{"compound": "GaAlAs2", "space_group": "P21/m, No. 11", "method": "PET-OMAD-S (machine-learned potential)", "GH [GPa]": 29.96, "VRH Young's modulus [GPa]": 76.99, "VRH Poisson's ratio": 0.285, "hardness (Vickers, empirical estimate) [GPa]": 4.525, "longitudinal sound speed in the polycrystalline material [km/s]": 4.766, "vt (polycrystal) [km/s]": 2.615}
{"compound": "Ta2W2Ru", "space_group": "I4/mmm", "method": "MACE-MPA-0 (machine-learned potential)", "GH [GPa]": 114.0, "VRH Young's modulus [GPa]": 303.0, "stiffness matrix element C11 [GPa]": 446.0, "stiffness matrix element C12 [GPa]": 208.3, "stiffness matrix element C13 [GPa]": 221.5, "stiffness matrix element C33 [GPa]": 460.6}
{"compound": "LaPtSb", "space_group": "F-43m, No. 216", "method": "PBEsol", "GH [GPa]": 33.14, "VRH Young's modulus [GPa]": 89.25, "stiffness matrix element C11 [GPa]": 167.2, "stiffness matrix element C12 [GPa]": 61.91, "stiffness matrix element C44 [GPa]": 24.09}
{"compound": "InGa2Sb3", "space_group": "I-4m2, No. 119", "method": "PET-OMAD-S (machine-learned potential)", "GH [GPa]": 22.91, "VRH Young's modulus [GPa]": 58.78, "stiffness matrix element C11 [GPa]": 82.14, "stiffness matrix element C12 [GPa]": 18.22, "stiffness matrix element C13 [GPa]": 34.88, "stiffness matrix element C33 [GPa]": 66.20}